Calculated properties

Compound; Symmetry; System; Method; Remark; Result
Y3SbO7; Cmcm, no. 63; Ir-on-Sb substitution (Ir_Sb), 1 in every 4 substituted; EV93; -; "net spin magnetic moment per cell 1.998 Bohr magnetons; max. atomic spin moment ms 1.240 Bohr magnetons"
KMnSbCl6; P312, no. 149; neutral K self-interstitial (K_i), 27 atoms per supercell; PBEsol; -; "net spin magnetic moment per cell 14 Bohr magnetons; max. atomic spin moment ms 4.372 Bohr magnetons"
LaNiO6At; P312, no. 149; neutral F at an interstitial site (F_i), 27 atoms per supercell; PBEsol; -; "net spin magnetic moment per cell 0.929 Bohr magnetons; max. atomic spin moment ms 0.108 Bohr magnetons"
ScInAl2N4; P3m1; neutral Li interstitial, 32-atom cell; PBEsol; doubtful; "net spin magnetic moment per cell 0.123 Bohr magnetons; max. atomic spin moment ms 0.020 Bohr magnetons"
ZrTi3Se8; -; neutral Ti-site vacancy (V_Ti) in a sheet, 36 atoms per supercell; r2SCAN; doubtful: the moment doesn't fit the electron count, so bands are partly filled on this k-mesh; "net spin magnetic moment per cell 1.5 Bohr magnetons; max. atomic spin moment ms 0.400 Bohr magnetons"
YWN3; Pmc21, no. 26; neutral N self-interstitial (N_i), 30 atoms per supercell; MVS; -; "net spin magnetic moment per cell 1 Bohr magnetons; max. atomic spin moment ms 0.309 Bohr magnetons"
KBaCoH6; F-43m, no. 216; neutral H-site vacancy (V_H), 36 atoms per supercell; PBEsol; -; "net spin magnetic moment per cell 1 Bohr magnetons; max. atomic spin moment ms 0.454 Bohr magnetons"
monoclinic In2Ge2O7; -; Cu-on-Ge substitution (Cu_Ge), 1 in every 6 substituted; PBEsol; -; "net spin magnetic moment per cell 1 Bohr magnetons; max. atomic spin moment ms 0.321 Bohr magnetons"
CdC2O4; P21/c, no. 14; P-on-C substitution (P_C), 1 in every 8 substituted; r2SCAN; -; "net spin magnetic moment per cell 1 Bohr magnetons; max. atomic spin moment ms 0.179 Bohr magnetons"
Ga3AlN4; P3m1, no. 156; C-on-N substitution (C_N) (site 8 of 8), 4.17% C-doped; LDA; doubtful: the moment doesn't fit the electron count, so bands are partly filled on this k-mesh; "net spin magnetic moment per cell 0.813 Bohr magnetons; max. atomic spin moment ms 0.138 Bohr magnetons"
scheelite-type LuVO4; -; La-on-vanadium substitution (La_V), 25% La-doped; AM05+U; -; "net spin magnetic moment per cell 2 Bohr magnetons; max. atomic spin moment ms 0.500 Bohr magnetons"
molybdenite (MoS2); P63/mmc, no. 194; Gd-on-Mo substitution (Gd_Mo), 1 in every 8 substituted; RS-DDH; doubtful; "net spin magnetic moment per cell 9.5 Bohr magnetons; max. atomic spin moment ms 6.963 Bohr magnetons"
LiFeC2O6; R-3, no. 148; N-on-O substitution (N_O), 1 in every 24 substituted; PBEsol; not the ground state; "net spin magnetic moment per cell 19 Bohr magnetons; max. atomic spin moment ms 3.941 Bohr magnetons"
ScSbO4; I41md; neutral Sc-on-Sb antisite, 24-atom cell; BLYP; -; "net spin magnetic moment per cell 1.925 Bohr magnetons; max. atomic spin moment ms 0.459 Bohr magnetons"
PbN3Br; Pnma, no. 62; C-on-N substitution (C_N) (site 3 of 3), 1 in every 24 substituted; r2SCAN; -; "net spin magnetic moment per cell 1 Bohr magnetons; max. atomic spin moment ms 0.273 Bohr magnetons"
SrAl4O7; C2/c; Se substituting for Al (site 1 of 2), 1 in 8; BEEF-vdW; -; "net spin magnetic moment per cell 1 Bohr magnetons; max. atomic spin moment ms 0.403 Bohr magnetons"
CaCr2HfO6; R3, no. 146; Sn-on-Cr substitution (Sn_Cr) (site 1 of 2), 1 in every 8 substituted; MVS; -; "net spin magnetic moment per cell 4 Bohr magnetons; max. atomic spin moment ms 3.084 Bohr magnetons"
Sn4PtS8Se2; Cm, no. 8; P-on-Se substitution (P_Se) (site 2 of 2), 1 in every 4 substituted; r2SCAN; -; "net spin magnetic moment per cell 1 Bohr magnetons; max. atomic spin moment ms 0.273 Bohr magnetons"
K2AgCoH6; P-3m1, no. 164; neutral K-site vacancy (V_K), 30 atoms per supercell; PBEsol+SOC; -; "net spin magnetic moment per cell 0.997 Bohr magnetons; max. atomic spin moment ms 0.346 Bohr magnetons; maximum absolute m_orb over all atomic sites 0.051 Bohr magnetons"
alpha-PbO2-type GeO2; Pbcn; Bi substituting for Ge, 1 in 8; r2SCAN; doubtful: the moment doesn't fit the electron count, so bands are partly filled on this k-mesh; "net spin magnetic moment per cell 0.781 Bohr magnetons; max. atomic spin moment ms 0.142 Bohr magnetons"
Cd7SSe2Te4; Cm, no. 8; Mn-on-Cd substitution (Mn_Cd) (site 4 of 7), 1 in every 14 substituted; r²SCAN+rVV10; -; "net spin magnetic moment per cell 5 Bohr magnetons; max. atomic spin moment ms 4.418 Bohr magnetons"
h-GaTe; -; Co-on-Te substitution (Co_Te), 1 in every 16 substituted; PBEsol; -; "net spin magnetic moment per cell 1 Bohr magnetons; max. atomic spin moment ms 1.490 Bohr magnetons"
2H-GaAs; -; Te-on-Ga substitution (Te_Ga), 1 in every 18 substituted; r2SCAN; -; "net spin magnetic moment per cell 1 Bohr magnetons; max. atomic spin moment ms 0.245 Bohr magnetons"
Ca3Fe3Si2SbO14; P321, no. 150; neutral Sb-on-Fe antisite defect (Sb_Fe), 46 atoms per supercell; r2SCAN; not the ground state; "net spin magnetic moment per cell 23 Bohr magnetons; max. atomic spin moment ms 3.812 Bohr magnetons"
Co2PtCu5; Cmmm; neutral Cu vacancy (next to 4 Co, 6 Cu and 2 Pt), 32-atom cell; r2SCAN; doubtful; net spin magnetic moment per cell 15.67 Bohr magnetons
Na2CaPbCl6; R3, no. 146; S-on-Cl substitution (S_Cl) (site 2 of 2), 1 in every 18 substituted; SOGGA11; -; "net spin magnetic moment per cell 1 Bohr magnetons; max. atomic spin moment ms 0.490 Bohr magnetons"
LiVF6; C2/m, no. 12; O-on-F substitution (O_F) (site 2 of 2), 4.17% O-doped; r2SCAN; -; "net spin magnetic moment per cell 1 Bohr magnetons; max. atomic spin moment ms 0.860 Bohr magnetons"
TaS2H; R3m, no. 160; P-on-S substitution (P_S) (site 1 of 2), 1 in every 14 substituted; LDA; doubtful; "net spin magnetic moment per cell 0.000 Bohr magnetons; max. atomic spin moment ms 0.000 Bohr magnetons"
La2Mo2O7; I41/amd, no. 141; Cl-on-O substitution (Cl_O) (next to 2 Mo), 1 in every 28 substituted; HSE06; -; "net spin magnetic moment per cell 17 Bohr magnetons; max. atomic spin moment ms 1.508 Bohr magnetons"
monoclinic CaGe2O5; -; Na-on-Ca substitution (Na_Ca), 1 in every 4 substituted; LDA; -; "net spin magnetic moment per cell 0.999 Bohr magnetons; max. atomic spin moment ms 0.537 Bohr magnetons"
sanmartinite (ZnWO4); -; Ga-on-W substitution (Ga_W), 1 in every 4 substituted; r2SCAN; -; "net spin magnetic moment per cell 3 Bohr magnetons; max. atomic spin moment ms 0.835 Bohr magnetons"
InGaP2; P1, no. 1; Fe-on-Ga substitution (Fe_Ga) (site 1 of 2), 1 in every 8 substituted; PBEsol; doubtful: the moment doesn't fit the electron count, so bands are partly filled on this k-mesh; "net spin magnetic moment per cell 4.278 Bohr magnetons; max. atomic spin moment ms 3.015 Bohr magnetons"